DFT results

At the DFT (PBEsol) level, NaCl-type HfC (+0.5% biaxial strain in the (001) plane) shows an average DOS within approximately ±0.2 eV of the Fermi level of 0.144 states/eV per atom, an energy difference ΔE with respect to the unstrained lattice of 1.123 meV/atom and an avg. in-plane stress (+ = tension) of 2.975 GPa. At the DFT (PBEsol) level, Si5CGe4 (space group R3m, No. 160) (+3% biaxial strain in the (0001) plane) shows an average DOS within approximately ±0.2 eV of the Fermi level of 0.080 states/eV per atom, an energy difference ΔE with respect to the unstrained lattice of 19.52 meV/atom and an avg. in-plane stress (+ = tension) of 5.296 GPa. At the WC level, ZrHfGe2Si2 (space group C2) (-2.25% uniaxial strain along [001], other dimensions held) shows an average DOS within approximately ±0.2 eV of the Fermi level of 0.305 states/eV per atom. At the vdW-DF level, cubic ZrN shows an average DOS within approximately ±0.2 eV of the Fermi level of 0.327 states/eV per atom and an avg. Fermi velocity v_F of 10.34 10⁵ m/s. According to rev-vdW-DF2, TiMoC (space group P3m1) has an average DOS within approximately ±0.2 eV of the Fermi level of 0.623 states/eV per atom and an avg. Fermi velocity v_F of 2.066 10⁵ m/s. According to DFT (PBEsol), Pd2AgLi (space group Fm-3m, No. 225) (remark: doubtful) has an average DOS within approximately ±0.2 eV of the Fermi level of 0.362 states/eV per atom. At the rev-vdW-DF2 level, SnCdTe2 (space group P-6m2) (at 6 GPa) shows an average DOS within approximately ±0.2 eV of the Fermi level of 0.440 states/eV per atom. According to DFT (PBEsol), ThCo2H2 (space group P6/mmm, No. 191) has an average DOS within approximately ±0.2 eV of the Fermi level of 0.656 states/eV per atom, a Voigt–Reuss–Hill shear modulus of 39.18 GPa, an E_Hill of 108.7 GPa, an elastic stiffness c11 of 230.4 GPa, an elastic stiffness c12 of 170.6 GPa and an elastic stiffness c13 of 108.6 GPa. At the DFT (PBEsol) level, MoPtS4 (space group P-6m2, No. 187) shows an average DOS within approximately ±0.2 eV of the Fermi level of 0.546 states/eV per atom. According to DFT (r2SCAN), ZrRuN2 (space group P4/mmm, No. 123) has an average DOS within approximately ±0.2 eV of the Fermi level of 0.559 states/eV per atom, an avg. Fermi velocity v_F of 3.434 10⁵ m/s, a spin polarization near E_F of -48.70 % and a maximum site-projected spin moment of 0.352 μ_B. According to optB86b-vdW, HfTi3Si2Ge2 (space group Pm, No. 6) has an average DOS within approximately ±0.2 eV of the Fermi level of 0.293 states/eV per atom. At the r2SCAN+rVV10 level, SbNbCl4I4 (space group Pmmm, No. 47) shows an average DOS within approximately ±0.2 eV of the Fermi level of 0.290 states/eV per atom. According to DFT (PBE), NbWS4 (space group P-6m2, No. 187) has an average DOS within approximately ±0.2 eV of the Fermi level of 0.421 states/eV per atom. At the DFT (PBE) level, TaWSe4 (space group P-6m2, No. 187) (on the lattice of TaWS4) shows an average DOS within approximately ±0.2 eV of the Fermi level of 0.463 states/eV per atom. According to DFT (PBEsol), ZrSiGe (space group F222, No. 22) (on the lattice of TiSiGe) has an average DOS within approximately ±0.2 eV of the Fermi level of 0.304 states/eV per atom. According to DFT (LDA), MoAs2 (space group C2/m, No. 12) (+1.8% shear strain between [001] and [010]) has an average DOS within approximately ±0.2 eV of the Fermi level of 0.337 states/eV per atom, an energy difference ΔE with respect to the unstrained lattice of 1.300 meV/atom and a shearing stress of 1.415 GPa. At the DFT (PBE) level, Ta2CN (space group P3m1, No. 156) shows an average DOS within approximately ±0.2 eV of the Fermi level of 0.591 states/eV per atom. At the DFT (PBEsol) level, Al (space group Im-3m) shows an average DOS within approximately ±0.2 eV of the Fermi level of 0.426 states/eV per atom and an avg. Fermi velocity v_F of 15.82 10⁵ m/s. According to DFT (PBE), Ti5Al2C3 MAX phase (+2% uniaxial strain along [1-100]) has an average DOS within approximately ±0.2 eV of the Fermi level of 0.307 states/eV per atom. At the DFT (PBE) level, Pb2ZrNbO6 (space group P4/mmm, No. 123) shows an average DOS within approximately ±0.2 eV of the Fermi level of 0.349 states/eV per atom. At the DFT (r2SCAN) level, Ni3Al2Sb2 (space group Cm, No. 8) (+1.2% shear strain between [001] and [010]) shows an average DOS within approximately ±0.2 eV of the Fermi level of 0.399 states/eV per atom. At the revPBE level, HfZr4N5 (space group I4/m, No. 87) (+3.6% biaxial strain in the (100) plane) shows an average DOS within approximately ±0.2 eV of the Fermi level of 0.339 states/eV per atom, an energy difference ΔE with respect to the unstrained lattice of 44.31 meV/atom and an avg. in-plane stress (+ = tension) of 15.27 GPa. At the AM05 level, Ba2FeMoSe6 (space group I4/m, No. 87) (remark: doubtful: the average over energy may be far from the value at the Fermi level itself, and can even change the other way) shows an average DOS within approximately ±0.2 eV of the Fermi level of 0.533 states/eV per atom. At the DFT (PBEsol) level, Fe2PtNi (space group Pmmm, No. 47) (on the lattice of Fe2PtPd) shows an average DOS within approximately ±0.2 eV of the Fermi level of 0.703 states/eV per atom, an avg. Fermi velocity v_F of 4.006 10⁵ m/s, a spin polarization near E_F of -53.06 % and a maximum site-projected spin moment of 2.829 μ_B. At the LAK level, YB2 (space group P6/mmm, No. 191) (on the lattice of ScB2) shows an average DOS within approximately ±0.2 eV of the Fermi level of 0.276 states/eV per atom and an avg. Fermi velocity v_F of 6.130 10⁵ m/s. At the PBE+D3(BJ) level, GeSSe (space group P3m1, No. 156) (-2% uniaxial strain along [11-20]) shows an average DOS within approximately ±0.2 eV of the Fermi level of 0.210 states/eV per atom, an energy difference ΔE with respect to the unstrained lattice of 2.641 meV/atom and a σ_uniaxial (tensile > 0) of -2.110 GPa. According to DFT (PBE), TiSi2 (space group Immm, No. 71) has an average DOS within approximately ±0.2 eV of the Fermi level of 0.476 states/eV per atom and an avg. Fermi velocity v_F of 5.873 10⁵ m/s. According to DFT (PBE), Mo2Ni3Ag3 (space group Pm, No. 6) (+4.5% shear strain between [010] and [100]) has an average DOS within approximately ±0.2 eV of the Fermi level of 0.844 states/eV per atom, an energy difference ΔE with respect to the unstrained lattice of 4.634 meV/atom and a shearing stress of 2.194 GPa. At the DFT (PBEsol) level, ScNbGa2 (space group Pmmm) shows an average DOS within approximately ±0.2 eV of the Fermi level of 0.610 states/eV per atom and an avg. Fermi velocity v_F of 4.166 10⁵ m/s. At the DFT (PBEsol) level, TbCuIn (space group P-62m, No. 189) shows an average DOS within approximately ±0.2 eV of the Fermi level of 2.826 states/eV per atom, a spin polarization near E_F of -83.51 % and a maximum site-projected spin moment of 5.897 μ_B. At the PW91 level, δ2-MoN (-0.75% uniaxial strain along [1-100]) shows an average DOS within approximately ±0.2 eV of the Fermi level of 0.465 states/eV per atom and an avg. Fermi velocity v_F of 6.962 10⁵ m/s. According to DFT (LDA), HfMoC2 (space group R-3m, No. 166) has an average DOS within approximately ±0.2 eV of the Fermi level of 0.319 states/eV per atom and an avg. Fermi velocity v_F of 5.131 10⁵ m/s.